Within r2SCAN on r2SCAN+rVV10 geometries, a Pca2_1 Hf0.5Zr0.5O2 (111) slab in vacuum (5 cation layers) (polar c axis, alternating Hf/Zr planes, F⁻ and H⁺ added to the positive and negative faces respectively, 1 of each per 45 Å² surface cell) (remark: not checked against measurements) is found to have a specific surface energy (mean of both faces, relative to the crystal and free HF at 0 K) of 0.92 J m⁻², an E − E_ref (ref.: bulk monoclinic P21/c with isolated HF at 0 K) of 315.4 meV per cation, an E(parent bulk) − E(monoclinic P21/c bulk) of 54.6 meV per cation and a formation energy per pair of surface charges from the clean film and HF (negative when energetically favoured) of -2.793 eV.
polar orthorhombic (Pca21) Hf0.5Zr0.5O2 with Ba on 3.12% of the cation sites and compensating vacancies on 1.56% of the O sites ((001) film, 0% biaxial strain, one Zr16Hf15BaO63 SQS) was studied in r2SCAN+rVV10, where its effective CN of O equals 3.3 and its average bond length l_av of O equals 2.136 Å.
the gas-phase DEA reaction InOI + e⁻ → InO⁻ + I was studied in ωB97M-V//ωB97X-D3(BJ) (remark: not checked against measurements), where its E_th (thermochemical, 0 K) equals -0.12 eV.
Within HSE06 on r2SCAN geometries, an O atom (bonded to 4 In; 2.60 Å from the defect) at an O vacancy holding one H (charge +1; as H on metal; the missing O was bonded to 3 In and 1 Zn; nearest metals Zn at 2.2 Å, In at 2.2 Å, In at 2.3 Å, In at 2.3 Å and Zn at 3.4 Å) in amorphous In-Zn-O with In:Zn = 2:1 (remark: such values missed their lab check; a learned potential made the glass) is found to have an oxygen-17 quadrupolar coupling C_Q of 3.49 MHz.
one Mn atom on a free-standing octahedral (1T) ZrS2 monolayer missing one S atom from the upper face and a nearest S atom from the lower face was studied in RPBE on r2SCAN+rVV10 geometries (remark: the same calculation in r2SCAN+rVV10 missed its lab check; includes a lasting relaxation of the sheet; the empty opening is metastable), where its E_b at the lowest-energy site, relative to the free atom (positive = bound) equals 2.45 eV, its energy of the transition state for crossing the sheet, with the free atom as zero equals -1.15 eV, its most favorable site energy, adatom on the perfect sheet as reference equals 0.04 eV and its saddle-point energy for permeation through the sheet, relative to an adatom on the pristine sheet equals 1.33 eV.
The antiphase domain boundary on (110) in boron nitride in F-43m, cubic (translated along the interface relative to the ideal geometry) was studied in LDA on r2SCAN geometries (remark: not checked against measurements), where its fault energy per unit area equals 5983 mJ/m².
Within r2SCAN + transition-state theory with r2SCAN vibrations, the Cu vacancy in AlCu in C2/m, monoclinic (β = 125°) (remark: this method missed its lab check on diffusion in compounds) is found to have a log10 D_d ∥ a (defect diffusivity in cm²/s, T = 300 °C) of -13.3.
Within rev-vdW-DF2, the reaction CH3N* → CH3* + N* on Si-terminated tetragonal MoSi2(112) (remark: not checked against measurements; the surface itself rearranges) is found to have a surface reaction energy ΔE, each adsorbate in its own cell of -0.69 eV.
The reaction benzotriazole → C6H4N3* + H* (by C-H scission) on Cu(111) (clean surface) (lateral cell area 0.88 nm², under 10 Pa of gas) was studied in transition-state theory on rev-vdW-DF2//r2SCAN+rVV10 (remark: this method missed its lab check on sticking probabilities; with estimated vibrations), where its log k (base 10, k in s⁻¹) for the surface reaction from the adsorbed state at 250 °C equals 3.6.
Within HSE06 (relaxed in HSE06) + transition-state theory with r2SCAN prefactors, interstitial H in amorphous In-Ga oxide (In:Ga = 2:1) (180-atom sample no. 4) (remark: a learned potential made the glass; the activation energy is too high, to judge by measurements) is found to have an effective activation energy of defect diffusion, charge state +1, 100 to 400 °C of 1.17 eV and an Arrhenius pre-exponential of the diffusivity as log10(D_0 in cm²/s), q = +1, T = 100–400 °C of -1.9.
the gas-phase dissociative electron attachment e⁻ + Ta(NtBu)(OH) → Ta(OH)⁻ + NtBu was studied in r2SCAN-D4//ωB97X-D3(BJ) (remark: not checked against measurements), where its E_th (thermochemical, 0 K) equals 5.53 eV.
The reaction AsH3(g) + H* → AsH2* + H2(g) (exchange with a surface group; the two bonds swap partners) at a surface Si atom on hydrogen-covered (111) surface of silicon (cell area 1.15 nm²) was studied in HSE06-D3(BJ)//r2SCAN+rVV10 (remark: its k-points omit Γ, so the gap may be too wide), where its slab ε_LUMO referenced to the vacuum level (after the step, any evolved gas removed) equals -3.57 eV.
A Si atom (bonded to 4 O at 1.58 to 1.71 Å; 2.6 Å from the defect's centre; 0.1 Å into the amorphous Al2O3 from the interface) at an O vacancy (charge +2; 0.5 Å into the amorphous SiO2 from the interface) in a stack of amorphous Al2O3 on an amorphous SiO2 substrate was studied in PBEsol ΔSCF on HSE06 geometries (remark: atoms' shifts narrowly missed their lab check; one small model of the interface; the frozen core made Si's shifts 12% too large in test molecules), where its ΔE_B(Si 2p) relative to the same atom in the defect-free system equals 1.82 eV, its Si 2p ΔBE, initial-state part (with defect minus without, same atom) equals 1.92 eV and its final-state (screening) contribution to the Si 2p binding energy shift relative to the same atom in the defect-free structure equals -0.10 eV.
D022-Ga3Ti in I4/mmm, tetragonal ((101) single crystal, in-plane transport perpendicular to [010], fully diffuse surface scattering (p = 0)) was studied in r2SCAN + a Boltzmann size-effect model (remark: not checked against measurements; its bulk resistivity comes from a calculation that missed its lab check), where its ρ(295 K) of a square wire, w = h = 5 nm equals 41.8 uOhm cm, its ρ(295 K) of a square wire, w = h = 10 nm equals 26.9 uOhm cm and its ρ(295 K) of a square wire, w = h = 20 nm equals 19.4 uOhm cm.
Within rev-vdW-DF2, TaCl5* + AlI2* → TaCl4* + AlClI2* on Al3Ta(110) (Al termination) is found to have a Ta–Cl distance in the transition state, breaking bond of 3.01 Å, a Cl-Al bond length in the transition state (forming bond) of 2.41 Å, a ν‡ (magnitude of the imaginary frequency, fixed slab) of 31 1/cm, a Bader charge on the adsorbate in the transition state (net) of -2.23 e and a ZPE difference between transition state and initial state of -0.01 eV.
Within r2SCAN+rVV10, an unsupported 5-cation-layer HfO2 (111) slab cleaved from the cubic Fm-3m phase (at +3% biaxial strain, bare, held to its symmetry) (remark: the same calculation in HSE06 missed its lab check; keeps its phase only while its symmetry is held; the k-mesh can miss a band edge) is found to have an IP (bulk VBM, average of both sides) of 6.94 eV.